Simulation summary

When triclinic C$_7$H$_8$N$_6$O$_2$S in P$\bar{1}$, triclinic is calculated with r²SCAN+rVV10, the electrons per atom (filled shells, N 2p) is 3.2, the band centre from the valence band top (filled shells, N 2p) is -5.16 eV, the electrons per atom (filled shells, S 3p) is 3.9 and the band centre from the valence band top (filled shells, S 3p) is -3.63 eV. We ran r²SCAN on rhombohedral Bi$_{10}$Ba$_8$O$_{27}$ in R$\bar{3}$, rhombohedral and found that its electrons per atom (filled shells, O 2p) is 5.1 and its band centre from the Fermi level (filled shells, O 2p) is -3.28 eV. We ran r²SCAN on LiCaRhF6 in P-31c and found that its electrons per atom (filled shells, Rh 4d) is 7.1, its band centre from the valence band top (filled shells, Rh 4d) is -1.76 eV, its electrons per atom (filled shells, F 2p) is 5.7 and its band centre from the valence band top (filled shells, F 2p) is -4.18 eV. When monoclinic CoLa$_2$ in C2/m, monoclinic is calculated with r²SCAN, the electrons per atom (filled shells, La 5d) is 2.3, the band centre from the Fermi level (filled shells, La 5d) is -1.60 eV, the electrons per atom (filled shells, La 4f) is 0.2, the band centre from the Fermi level (filled shells, La 4f) is -1.42 eV, the electrons per atom (filled shells, Co 3d) is 7.9 and the band centre from the Fermi level (filled shells, Co 3d) is -1.74 eV.